DFT-r2SCAN predicts that MnP-structured PtSi(010) on both sides of 7.5 F atoms per square nanometre (bottom layer named first, in-plane close-packed directions parallel) (remark: this method missed its lab check; an idealized interface; the parted faces rebuild) has a minimum work of separation of 0.83 J/m^2.
harmonic transition-state theory on RPBE//rev-vdW-DF2 predicts that CH3NH(a) → CH2NH(a) + H(a) on the Ru(10-15) facet has a log10(kf/s⁻¹) at 200 °C of 7.2, a log10(kf/s⁻¹) at 300 °C of 8.2, a log10(kf/s⁻¹) at 400 °C of 8.9 and a 300 °C reverse rate constant per site at unit coverages, log10(k/s⁻¹) of 7.0.
HSE06 on r2SCAN geometries predicts that an O atom (bonded to 3 In and 1 Zn; 2.97 Å from the defect) at an O vacancy holding one H (charge -1; as H on metal; the missing O was bonded to 2 In and 2 Zn; nearest metals In at 1.7 Å, Zn at 1.9 Å, Zn at 2.0 Å, Zn at 2.6 Å and Zn at 3.3 Å) in amorphous mixed oxide of indium, gallium and zinc in the atomic proportions 1:1:2 (remark: such values missed their lab check; a learned potential made the glass; it may ionize in a larger cell; metals trap two of the electrons, and in HSE06 such forms are almost never as stable as charge +1; includes a lasting rearrangement of the glass) has a NQCC C_Q for ¹⁷O of -2.20 MHz.
PBE0-D3(BJ)//ωB97X-D3(BJ) predicts that the gas-phase dissociative ionization e⁻ + AlBr3(PMe3) → AlBr3 + PMe3⁺ + 2 e⁻ (remark: not checked against measurements) has a thermodynamic energy threshold E_thr at 0 K of 9.32 eV.